Simulation summary

Within r2SCAN with hybrid band edges, the Ga₂AsSb–a-TiO₂ interface (remark: a learned potential made the glass; this method failed its lab check) is found to have an electron barrier height of 0.909 eV and a hole barrier height of 3.347 eV.
SrCeN₂(10-14) with a cubic ZnS(100) overlayer was studied in r2SCAN+rVV10 with HSE06 band edges, where its valence band offset of ZnS with respect to SrCeN₂ equals -0.50 eV and its conduction band offset of ZnS with respect to SrCeN₂ equals 0.93 eV.
Within r2SCAN with HSE06 band edges, Ru₃Be/a-SiO₂ (remark: a learned potential made the glass; doubtful) is found to have a hole injection barrier of 4.851 eV.
the F-terminated diamond(111)–Pd₂Si interface was studied in r2SCAN with HSE06 band edges (remark: this method failed its lab check), where its electron injection barrier equals 0.87 eV and its hole injection barrier equals 4.43 eV.
Within r²SCAN, RuO2 on BP(001) is found to have an interfacial energy per unit area (γ_int) of -1.61 J m-2.
BiAlO3/La0.5Bi0.5AlO3 on LSAT(001) was studied in a dielectric-dependent hybrid + SOC (remark: this method failed a lab check: barrier for electrons), where its conduction band offset of La₀.₅Bi₀.₅AlO₃ with respect to BiAlO₃ equals 1.250 eV.
PtSe₂(0001) on a Cs(110) substrate was studied in r2SCAN+rVV10, where its work of separation W_sep equals 0.74 J m-2, its shortest film–substrate distance equals 3.42 angstrom and its junction contact potential equals 2.79 eV.
Within r2SCAN+rVV10 with HSE06 band edges, KPrTe₂(10-14) covered by V₂AlC(0001) (remark: this method failed a lab check: a barrier's change between two metals on one substrate; 4f levels left out) is found to have an electron injection barrier of 0.18 eV and a hole injection barrier of 1.42 eV.
the interface of AgTa₀.₇₅Sb₀.₂₅O₃ with KTaO₃, (001) orientation, at the in-plane lattice constant of YInO₃ was studied in a dielectric-dependent hybrid + SOC (remark: this method failed a lab check: barrier for electrons), where its conduction band offset of KTaO₃ with respect to AgTa₀.₇₅Sb₀.₂₅O₃ equals -0.127 eV.
Within r2SCAN+rVV10 with HSE06 band edges, Cu₂HgSiSe₄(010) with an Ag₂BaS₂(10-11) overlayer is found to have a valence band offset of Ag₂BaS₂ with respect to Cu₂HgSiSe₄ of 0.24 eV and a conduction band offset of Ag₂BaS₂ with respect to Cu₂HgSiSe₄ of 1.19 eV.
Within r2SCAN+rVV10, I4/mmm In(101) on Pnma SrCaSn(001) (remark: this method failed a lab check: work of separation) is found to have a work of separation W_sep of 1.20 J m-2.
Ba₃Sc/a-HfO₂ was studied in r2SCAN with HSE06 band edges (remark: a learned potential made the glass; doubtful), where its hole injection barrier equals 4.611 eV.
Within r2SCAN+rVV10 with HSE06 band edges, InGaP₂(100) [zincblende (110)] with a CaI₂(0001) overlayer is found to have a valence band offset of CaI₂ with respect to InGaP₂ of -1.81 eV and a conduction band offset of CaI₂ with respect to InGaP₂ of 0.69 eV.
Within r2SCAN+rVV10, 1L InSe/Zr(0001) (remark: the sheet didn't stay whole) is found to have an unrelaxed interfacial cleavage energy of 4.636 J m-2, a vertical distance between the monolayer and the surface of 1.984 angstrom, a work function Φ of the contact of 4.369 eV and a ΔE_vac on adding the sheet of 0.735 eV.
Sc5Sn3 on α-Ga2O3(0001) was studied in r²SCAN, where its interfacial energy per unit area (γ_int) equals -4.51 J m-2.
Cr(110) on a BaAgSb(11-20) substrate was studied in r2SCAN+rVV10, where its shortest film–substrate distance equals 2.67 angstrom and its interface dipole equals 1.42 eV.
Fe(110) on SiO2(0001) (quartz structure) was studied in r2SCAN+rVV10 (remark: this method failed a lab check: a work of adhesion's change between two substrates), where its work of separation W_sep equals 0.32 J m-2, its work of adhesion (capped at twice the metal surface energy) equals 0.32 J m-2 and its contact angle θ equals 152 degrees. Measurements on Fe on SiO2 find a work of adhesion of 0.913 J/m² (1873 K, liquid metal, in H2, sessile drop).
Ba₂Bi₂O₅(10-1) covered by Mo(111) was studied in r2SCAN+rVV10 with HSE06 band edges (remark: this method failed a lab check: a barrier's change between two metals on one substrate), where its electron injection barrier equals -0.04 eV and its hole injection barrier equals 2.76 eV.
the 2D heterostructure MoS₂/GaS was studied in r2SCAN+rVV10, where its interlayer adhesion energy equals 14.99 meV/Å^2, its vertical distance between the layers equals 3.473 angstrom and its interface dipole equals 0.058 eV.
Within HSE06, ZnSnP₂(110) with a ZnSiAs₂(110) overlayer (remark: not checked against measurements) is found to have a valence band offset of ZnSiAs₂ with respect to ZnSnP₂ of 0.18 eV and a conduction band offset of ZnSiAs₂ with respect to ZnSnP₂ of 0.15 eV.
Within r2SCAN+rVV10, LaZn₅(10-10) on an AlInN₂(010) [wurtzite (10-10)] substrate (remark: this method failed a lab check: work of separation) is found to have a work of separation W_sep of 2.75 J m-2.
the 3C-SiC(100)–BaGe interface was studied in r²SCAN, where its interfacial energy per unit area (γ_int) equals 1.64 J m-2.
Within r2SCAN with HSE06 band edges, NiSi2 on Si(001), with segregated F (remark: this method failed its lab check) is found to have an electron injection barrier of 0.38 eV and a hole injection barrier of 0.74 eV.
Within r2SCAN+rVV10, Mn₃Ga(112) on a ZrTe₂(0001) substrate is found to have a work of separation W_sep of 0.85 J m-2, a shortest film–substrate distance of 2.67 angstrom and a junction contact potential of -0.35 eV.
Within HSE06 + SOC, the interface of AlAs₀.₉₃₇₅Sb₀.₀₆₂₅ with ZnS₀.₆₂₅Te₀.₃₇₅, (110) orientation, at the in-plane lattice constant of GaAs (remark: this method failed a lab check: barrier for electrons) is found to have a conduction band offset of ZnS₀.₆₂₅Te₀.₃₇₅ with respect to AlAs₀.₉₃₇₅Sb₀.₀₆₂₅ of -0.078 eV.
Within r2SCAN+rVV10 with HSE06 band edges, V(110) on BaO-ended BaZrO3(001) (cubic perovskite structure) is found to have an electron injection barrier of 0.52 eV.
LuHCl (2L) was studied in r2SCAN+rVV10 (remark: this method failed a lab check: normal stiffness), where its normal stiffness per unit area equals 47.5 GPa/nm.
the interface of InAs₀.₉₃₇₅P₀.₀₆₂₅ with In₀.₈₁₂₅Al₀.₁₈₇₅As, (110) orientation, at the in-plane lattice constant of GaAs₀.₂₅Sb₀.₇₅ was studied in HSE06 + SOC, where its conduction band offset of In₀.₈₁₂₅Al₀.₁₈₇₅As with respect to InAs₀.₉₃₇₅P₀.₀₆₂₅ equals 0.187 eV, its valence band offset of InAs₀.₉₃₇₅P₀.₀₆₂₅ with respect to In₀.₈₁₂₅Al₀.₁₈₇₅As equals 0.136 eV, its calculated Eg(InAs₀.₉₃₇₅P₀.₀₆₂₅) equals 0.401 eV and its calculated Eg(In₀.₈₁₂₅Al₀.₁₈₇₅As) equals 0.723 eV.
TiB₂(10-11) on a Bi₂Te₂S(0001) substrate was studied in r2SCAN+rVV10 (remark: this method failed a lab check: work of separation), where its work of separation W_sep equals 0.60 J m-2.
Within HSE06 + SOC, Cd0.9375Mg0.0625S/In0.4375Ga0.5625As on InP(110) is found to have a valence band offset of Cd₀.₉₃₇₅Mg₀.₀₆₂₅S with respect to In₀.₄₃₇₅Ga₀.₅₆₂₅As of -1.470 eV, a calculated Eg(Cd₀.₉₃₇₅Mg₀.₀₆₂₅S) of 2.189 eV and a calculated Eg(In₀.₄₃₇₅Ga₀.₅₆₂₅As) of 0.601 eV.
Within r2SCAN+rVV10 with HSE06 band edges, CuAlS₂(101) covered by Hf₃Si₂(100) (remark: this method failed a lab check: a barrier's change between two metals on one substrate) is found to have an electron injection barrier of 1.33 eV and a hole injection barrier of 1.80 eV.
R-3m SrSn2As2(0001) on R-3m Bi2Te3(0001) was studied in r2SCAN+rVV10 (remark: this method failed a lab check: work of separation), where its work of separation W_sep equals 0.50 J m-2.